Computed values

formula & space group & case & method & result \\
\hline
ThRu4P12 & Im-3 & - & GAM & calculated E$_{gap}$ (HOMO-LUMO) 0.194 eV \\
β-Y2Si2O7 & C2/m & Pt substituting for Si, 1 in 6 & r²SCAN & calculated E$_{gap}$ (HOMO-LUMO) 1.386 eV \\
Al4PAsSb2 & R3m & neutral Sb-on-Al antisite (next to 1 As and 3 P), 32-atom cell & LDA & calculated E$_{gap}$ (HOMO-LUMO) 0.000 eV \\
CuHg$_2$BS$_4$ & I$\bar{4}$, no. 82 & Al$_{Hg}$ (site 1 of 2), 1-in-8 replacement & HSE06 & calculated E$_{gap}$ (HOMO-LUMO) 0.000 eV \\
β-diarsenic tritelluride & R$\bar{3}$m, no. 166 & - & vdW-DF-cx & calculated E$_{gap}$ (HOMO-LUMO) 0.186 eV \\
Cd$_2$Hg$_2$Zn$_3$Te$_7$ & Cm, no. 8 & - & optB88-vdW & calculated E$_{gap}$ (HOMO-LUMO) 0.088 eV \\
Li$_4$OBr$_2$ & I4/mmm, no. 139 & Pt$_{Li}$ (10-fold site), 1-in-36 replacement & DD-RSH-CAM & calculated E$_{gap}$ (HOMO-LUMO) 3.861 eV; cell spin magnetic moment 1 μB; maximum site-projected spin moment 0.628 μB \\
YZn$_3$N$_3$ & P6$_3$/mmc, no. 194 & Si$_{N}$ (6-fold site), 16.7% Si substitution & PBEsol & calculated E$_{gap}$ (HOMO-LUMO) 0.000 eV \\